Simulation summary

Crystal & System & Functional & Remark & Result \\
\hline
clean ruthenium (0001) surface & RuO4 adsorbed on a full inhibitor layer of 1,3-dimethylimidazol-2-ylidene (bound by IMe → C5H7N2* + ½ H2; 3.8 per nm²), 1.57 nm² supercell & transition-state theory on rev-vdW-DF2//r²SCAN+rVV10 & not checked against measurements; the adsorbed precursor is ionized, so this holds only at about one per cell; with estimated vibrations & Arrhenius Ea for molecular desorption at 250 °C 1.78 eV; lg(k_des/s⁻¹), molecular desorption, T = 150 °C -5.8; lg(k_des/s⁻¹), molecular desorption, T = 250 °C -1.7; lg(k_des/s⁻¹), molecular desorption, T = 350 °C 1.0 \\
clean molybdenum (110) surface & trimethylamine adsorbed, 1.12 nm² supercell & transition-state theory on rev-vdW-DF2//r²SCAN+rVV10 & this method missed its lab check on desorption & Arrhenius Ea for molecular desorption at 250 °C 1.08 eV; lg(k_des/s⁻¹), molecular desorption, T = 150 °C 3.9; lg(k_des/s⁻¹), molecular desorption, T = 250 °C 6.4; lg(k_des/s⁻¹), molecular desorption, T = 350 °C 8.0; lg(k_des/s⁻¹), molecular desorption, T = 450 °C 9.2 \\
AlN(0001) with θ(NH2) = 0.75 and θ(NH3) = 0.25 per top-layer Al atom & ethanol adsorbed, 1.00 nm² supercell & transition-state theory on optB88-vdW//r²SCAN+rVV10 & not checked against measurements; the polar slab has an unscreened field & Arrhenius Ea for molecular desorption at 250 °C 0.40 eV; lg(k_des/s⁻¹), molecular desorption, T = 150 °C 11.4; lg(k_des/s⁻¹), molecular desorption, T = 250 °C 12.3; lg(k_des/s⁻¹), molecular desorption, T = 350 °C 12.9 \\
OH-terminated amorphous Al2O3 (7.2 OH nm⁻²) & tricarbonyl(trimethylenemethane)ruthenium adsorbed, 1.11 nm² supercell & transition-state theory on optB88-vdW//r²SCAN+rVV10 & not checked against measurements; one patch of a glass that a learned potential made; the slab has a lower form & Arrhenius Ea for molecular desorption at 250 °C 0.79 eV; lg(k_des/s⁻¹), molecular desorption, T = 150 °C 8.0; lg(k_des/s⁻¹), molecular desorption, T = 250 °C 9.8; lg(k_des/s⁻¹), molecular desorption, T = 350 °C 11.0; lg(k_des/s⁻¹), molecular desorption, T = 450 °C 11.9 \\
model SiOCH: methylated a-SiO2, 2.8 Si-CH3 nm⁻², 1.4 OH nm⁻² & 3-hexyne adsorbed, 1.45 nm² supercell & transition-state theory on r²SCAN+rVV10 & not checked against measurements; one patch of a glass that a learned potential made; the slab may have a lower form & Arrhenius Ea for molecular desorption at 250 °C 0.65 eV; log10 of the pre-exponential factor for molecular desorption in s⁻¹ at 250 °C 16.6; lg(k_des/s⁻¹), molecular desorption, T = 150 °C 8.8; lg(k_des/s⁻¹), molecular desorption, T = 250 °C 10.3; lg(k_des/s⁻¹), molecular desorption, T = 350 °C 11.3; lg(k_des/s⁻¹), molecular desorption, T = 450 °C 12.0 \\
bare TiN(100) & dicarbonyl(cyclopentadienyl)cobalt adsorbed, 1.16 nm² cell & transition-state theory on rev-vdW-DF2//r²SCAN+rVV10 & not checked against measurements; the adsorbed molecule has a nearly broken bond & Arrhenius Ea for molecular desorption at 250 °C 1.85 eV; lg(k_des/s⁻¹), molecular desorption, T = 150 °C -4.6; lg(k_des/s⁻¹), molecular desorption, T = 250 °C -0.4; lg(k_des/s⁻¹), molecular desorption, T = 350 °C 2.5; lg(k_des/s⁻¹), molecular desorption, T = 450 °C 4.5 \\
clean platinum (111) surface & tetrakis(dimethylamido)hafnium adsorbed on a full inhibitor layer of aniline (bound by aniline → aniline*; 1.8 per nm²), 1.67 nm² supercell & transition-state theory on optB88-vdW//r²SCAN+rVV10 & not checked against measurements; with estimated vibrations & Arrhenius Ea for molecular desorption at 250 °C 1.31 eV; lg(k_des/s⁻¹), molecular desorption, T = 150 °C 7.3; lg(k_des/s⁻¹), molecular desorption, T = 250 °C 10.3; lg(k_des/s⁻¹), molecular desorption, T = 350 °C 12.3 \\
hydroxylated monoclinic ZrO2(-111), with 4.5 bridging OH per nm² & HfCl4 adsorbed on a full inhibitor layer of bis(dimethylamino)dimethylsilane (bound by SiMe2(NMe2)2 + H* → SiC4H12N* + C2H7N; 2.3 per nm²), less one molecule per cell,, 1.33 nm² cell & transition-state theory on rev-vdW-DF2//r²SCAN+rVV10 & not checked against measurements; with estimated vibrations & Arrhenius Ea for molecular desorption at 250 °C 2.64 eV; lg(k_des/s⁻¹), molecular desorption, T = 150 °C -14.1; lg(k_des/s⁻¹), molecular desorption, T = 250 °C -8.1; lg(k_des/s⁻¹), molecular desorption, T = 350 °C -4.1 \\
amorphous Si3N4 with surface densities of 4.3 NH2 and 4.3 NH per nm² & TiCl4 adsorbed on a full inhibitor layer of acetylacetone (enol) (bound by Hacac + NH2* → C5H7O2* + NH3; 3.4 per nm²), less one molecule per cell,, 1.16 nm² supercell & transition-state theory on rev-vdW-DF2//r²SCAN+rVV10 & not checked against measurements; one patch of a glass that a learned potential made; the slab has a lower form; with estimated vibrations & Arrhenius Ea for molecular desorption at 250 °C 0.91 eV; lg(k_des/s⁻¹), molecular desorption, T = 150 °C 7.4; lg(k_des/s⁻¹), molecular desorption, T = 250 °C 9.5; lg(k_des/s⁻¹), molecular desorption, T = 350 °C 10.9 \\
bare W(110) & Mo(CO)6 adsorbed on a full inhibitor layer of 2,2,6,6-tetramethyl-3,5-heptanedione (enol) (bound by Hthd → C11H19O2* + ½ H2; 1.3 per nm²), less one molecule per cell,, 1.48 nm² cell & transition-state theory on optB88-vdW//r²SCAN+rVV10 & not checked against measurements; the adsorbed molecule has taken so much charge that it has all but reacted; with estimated vibrations & Arrhenius Ea for molecular desorption at 250 °C 4.80 eV; lg(k_des/s⁻¹), molecular desorption, T = 150 °C -37.7; lg(k_des/s⁻¹), molecular desorption, T = 250 °C -26.7; lg(k_des/s⁻¹), molecular desorption, T = 350 °C -19.3 \\
bare tetragonal W2N(001), of the β-Mo2N type & MoO2Cl2 adsorbed, 1.46 nm² cell & transition-state theory on rev-vdW-DF2//r²SCAN+rVV10 & not checked against measurements; its electronic state is in doubt; the slab has a lower form & Arrhenius Ea for molecular desorption at 250 °C 5.95 eV; lg(k_des/s⁻¹), molecular desorption, T = 150 °C -51.4; lg(k_des/s⁻¹), molecular desorption, T = 250 °C -37.8; lg(k_des/s⁻¹), molecular desorption, T = 350 °C -28.6; lg(k_des/s⁻¹), molecular desorption, T = 450 °C -22.0 \\
OH-terminated amorphous TiO2 (4.1 OH nm⁻²) & MoO2Br2 adsorbed, 1.46 nm² supercell & transition-state theory on rev-vdW-DF2//r²SCAN+rVV10 & not checked against measurements; one patch of a glass that a learned potential made & Arrhenius Ea for molecular desorption at 250 °C 0.89 eV; lg(k_des/s⁻¹), molecular desorption, T = 150 °C 7.9; lg(k_des/s⁻¹), molecular desorption, T = 250 °C 10.0; lg(k_des/s⁻¹), molecular desorption, T = 350 °C 11.3; lg(k_des/s⁻¹), molecular desorption, T = 450 °C 12.3 \\
bare Cu(111) & tris(dimethylamino)silane adsorbed, 0.88 nm² cell & transition-state theory on rev-vdW-DF2//r²SCAN+rVV10 & this method missed its lab check on desorption & Arrhenius Ea for molecular desorption at 250 °C 0.68 eV; lg(k_des/s⁻¹), molecular desorption, T = 150 °C 10.9; lg(k_des/s⁻¹), molecular desorption, T = 250 °C 12.5 \\
amorphous MoO3 with an OH density of 4.1 nm⁻², as a model of native Mo oxide & ethanol adsorbed, 1.46 nm² supercell & transition-state theory on r²SCAN+rVV10 & not checked against measurements; one patch of a glass that a learned potential made & Arrhenius Ea for molecular desorption at 250 °C 1.05 eV; log10 of the pre-exponential factor for molecular desorption in s⁻¹ at 250 °C 17.1; lg(k_des/s⁻¹), molecular desorption, T = 150 °C 4.5; lg(k_des/s⁻¹), molecular desorption, T = 250 °C 6.9; lg(k_des/s⁻¹), molecular desorption, T = 350 °C 8.5; lg(k_des/s⁻¹), molecular desorption, T = 450 °C 9.7 \\
(0001)-oriented hexagonal La2O3 with a hydroxyl-terminated surface carrying 10.0 OH sites per nm² & aniline adsorbed, 1.20 nm² supercell & transition-state theory on HSE06-D3(BJ)//r²SCAN+rVV10 & not checked against measurements; includes a rearrangement of the surface; the slab has a lower form; the surface has many forms, and lower ones may exist & Arrhenius Ea for molecular desorption at 250 °C 1.20 eV; lg(k_des/s⁻¹), molecular desorption, T = 150 °C 3.5; lg(k_des/s⁻¹), molecular desorption, T = 250 °C 6.2; lg(k_des/s⁻¹), molecular desorption, T = 350 °C 8.1; lg(k_des/s⁻¹), molecular desorption, T = 450 °C 9.4 \\
HfO2 (amorphous, bare surface) & HfCl4 adsorbed, 1.19 nm² supercell & transition-state theory on ωB97M-V//r²SCAN+rVV10 & not checked against measurements; one patch of a glass that a learned potential made; the adsorbed molecule has a nearly broken bond & Arrhenius Ea for molecular desorption at 250 °C 3.85 eV; lg(k_des/s⁻¹), molecular desorption, T = 150 °C -28.6; lg(k_des/s⁻¹), molecular desorption, T = 250 °C -19.9; lg(k_des/s⁻¹), molecular desorption, T = 350 °C -13.9; lg(k_des/s⁻¹), molecular desorption, T = 450 °C -9.7 \\